First-principles data

Calculations on Ag2HP3O9 (space group P-1) with DFT-HSE06 yield a computed smallest direct band-gap energy Eg,dir of 3.99 eV and a computed Eg (with SOC) of 3.90 eV.